Computed values

r2SCAN predicts that the (11-20) CoNiCu2 surface in No. 187 (d_slab = 3.7 Å) has a net magnetization of 0.69 μ_B/atom.
PBEsol gives the (100) surface of Sr2CoWO6 in I4/m (5.5 Å film) (remark: not the ground state) a net magnetization of 0.30 μ_B/atom.
r2SCAN predicts that Co8Ni2Pt in C2/m has a net magnetization of 1.52 μ_B/atom.
GAM gives Fe4Ni5PtCu2 in No. 139 a net magnetization of 1.21 μ_B/atom.
HSE06 predicts that Y2MnSeS3 in No. 166 has a net magnetization of 0.71 μ_B/atom.
optB88-vdW predicts that a 2D sheet of MnAlTe4 in No. 10 (2 monolayers) has a net magnetization of 0.47 μ_B/atom.
r2SCAN predicts that RhCo3Pt2 in No. 164 has a net magnetization of 1.21 μ_B/atom.
HSE06 gives a 2D sheet of manganese disulphide in No. 164 (3 monolayers) a net magnetization of 1.00 μ_B/atom.
HSE06 gives the (110) CoNiCu surface in No. 99 (d_slab = 5.2 Å) a net magnetization of 0.91 μ_B/atom.
HSE06 predicts that HfZr2TiMo2O12 in No. 1 has a net magnetization of 0.22 μ_B/atom.
r2SCAN predicts that the (100) TaCo4Ga3 surface in No. 139 (d_slab = 4.1 Å) has a net magnetization of 0.50 μ_B/atom.
r2SCAN predicts that a (11-20)-oriented slab of gadolinium diboride (ca. 8 Å thick, outermost gadolinium exchanged for scandium) has a net magnetization of 1.44 μ_B/atom.
N12 predicts that MnFe2Ni2 in No. 12 (remark: doubtful) has a net magnetization of 0.58 μ_B/atom.
optPBE-vdW gives the (100) surface of PuOBr in P4/nmm (6.1 Å film) a net magnetization of 1.67 μ_B/atom.
PBEsol predicts that the (11-20) elemental iron surface in No. 191 (d_slab = 9.5 Å) (remark: doubtful) has a net magnetization of 0.26 μ_B/atom.
PBEsol gives Cu3NiV4O14 in No. 1 (remark: doubtful: the cell isn't fully relaxed) a net magnetization of 0.14 μ_B/atom.
LDA gives a 2D sheet of VTe4 in No. 125 (2 monolayers) a net magnetization of 0.23 μ_B/atom.
LDA gives HfNbMn2 in No. 123 a net magnetization of 0.00 μ_B/atom.
r²SCAN+D3(BJ) predicts that copper metagermanate in No. 14 has a net magnetization of 0.20 μ_B/atom.
HSE03 predicts that a (11-20) film of NiF3 (about 10 Å thick, with H for the outermost F) has a net magnetization of 0.25 μ_B/atom.
N12 predicts that Ba2MnCrP4O14 in No. 1 has a net magnetization of 0.41 μ_B/atom.
PBEsol predicts that Fe5PtPdNi3 in Amm2 has a net magnetization of 1.61 μ_B/atom.
r2SCAN predicts that FeCo2Ga4 in No. 139 (remark: doubtful) has a net magnetization of 0.03 μ_B/atom.
PBEsol+SOC gives cobalt metal in No. 191 a net magnetization of 1.61 μ_B/atom. When Co (phase not stated) is measured, the saturation moment per atom is 1.72 μB (saturation moment).